Computed values

Within an optimally tuned hybrid (PBE-based, with a spin-orbit correction), TaBO4 (space group I41/amd) is found to have a calculated excess of the least direct gap over the band gap, by the optimally tuned hybrid of 0.05 eV.
ScNa3Br6 (space group R-3) was studied in an optimally tuned hybrid (PBE-based, with a spin-orbit correction), where its calculated excess of the least direct gap over the band gap, by the optimally tuned hybrid equals 0.02 eV.
Within an optimally tuned hybrid (PBE-based, with a spin-orbit correction), 6R-PbI2 (space group R-3m) is found to have a calculated excess of the least direct gap over the band gap, by the optimally tuned hybrid of 0.00 eV.
chalcopyrite CuBSe2 (space group I-42d) was studied in an optimally tuned hybrid (PBE-based, with a spin-orbit correction), where its calculated excess of the least direct gap over the band gap, by the optimally tuned hybrid equals 0.00 eV.
Within an optimally tuned hybrid (PBE-based, with a spin-orbit correction), cubic double perovskite TaScBa2O6 is found to have a calculated excess of the least direct gap over the band gap, by the optimally tuned hybrid of 0.00 eV.
Na7O2Cl3 (space group I4/mmm) was studied in an optimally tuned hybrid (PBE-based), where its calculated excess of the least direct gap over the band gap, by the optimally tuned hybrid equals 0.00 eV, its tuned share of exact exchange at short range equals 32.2 % and its spread of the Wannier function that it's tuned on equals 1.64 Å².
Sc2Ba3O5Se (space group P4/mmm) was studied in an optimally tuned hybrid (PBE-based, with a spin-orbit correction), where its calculated excess of the least direct gap over the band gap, by the optimally tuned hybrid equals 0.12 eV.
perovskite SnSrO3 (space group Pnma) was studied in an optimally tuned hybrid (PBE-based, with a spin-orbit correction), where its calculated excess of the least direct gap over the band gap, by the optimally tuned hybrid equals 0.04 eV.
Within an optimally tuned hybrid (PBE-based, with a spin-orbit correction), Be4Sr3N4Te (space group I4/mcm) is found to have a calculated excess of the least direct gap over the band gap, by the optimally tuned hybrid of 0.07 eV.
SnAlCuSe4 (space group I-4) was studied in an optimally tuned hybrid (PBE-based, with a spin-orbit correction), where its calculated excess of the least direct gap over the band gap, by the optimally tuned hybrid equals 0.00 eV.